DFT results

Calculations on AuAsTe4 in C2/m with GGA-PBEsol yield a bulk modulus of 71 GPa.